## Ga-Zn-O in the amorphous phase (Ga:Zn at. ratio 2:1), O atom (bonded to 1 Ga and 2 Zn; 2.76 Å from the defect) at an O vacancy holding two H (charge +2; as one H on metal and a hydroxyl; the missing O was bonded to 2 Ga and 1 Zn; nearest metals Ga at 1.8 Å, Ga at 1.9 Å, Zn at 3.2 Å, Ga at 3.4 Å and Ga at 3.5 Å)
r2SCAN results
remark: such values missed their lab check; a learned potential made the glass
¹⁷O quadrupole coupling C_Q (eQV_zz/h): -2.24 MHz
η (EFG): 0.83